Calculated properties

A sheet of Pb2SSe (+1.6% biaxial strain in its plane) was studied in PBEsol (remark: doubtful), where its electron affinity χ equals 3.19 eV.

Within revTPSS, tetragonal TiSiO₄ (I4₁/a) (+4.5% axial strain in the [110] direction) (remark: doubtful) is found to have an electron band mass of 3.62 m₀.

Within PBEsol, rhombohedral ordered Mg₀.₂₅Hg₀.₇₅S (R3m) (+2% axial strain in the [11̄00] direction) is found to have a volume of 24.9 Å3/atom.

tetragonal Hg₂Mg₅S₇ (I4̄m2) was studied in PBEsol, where its B_0 equals 58 GPa.